PBE0-D3(BJ) gives gaseous [ZnH(NMe2)]2 a molecular dipole of 0.63 D, an energy of the highest-lying occupied molecular orbital of -6.48 eV, a calculated HOMO-LUMO energy gap of 5.78 eV, an E$_{ZPE}$ of 464.1 kJ mol⁻¹, a standard molar entropy at 298 K of 467 J/(mol K) and a harmonic frequency of the strongest IR band of 441 cm-1. optB88-vdW//rev-vdW-DF2 gives cleavage of hydrogen from surface-bound TaH(CH$_3$)$_3$Cl, with Ta(CH$_3$)$_3$Cl and H both staying adsorbed, on Al$_3$Ta(110) terminated by aluminum (remark: this method puts whole depositions too far uphill) a reaction energy with each species adsorbed separately of 0.21 eV.